{"compound": "ITl", "space_group": "#63", "system": "freestanding sheet, N = 4 layers", "expt.": "ITl (Cmcm): electron affinity 3 eV (p-type)", "method": "LDA", "electron affinity [eV]": 3.39}
{"compound": "HfSSe", "space_group": "#156", "system": "freestanding sheet, N = 4 layers", "method": "HSE06@PBE", "remark": "doubtful", "electron affinity [eV]": 4.82}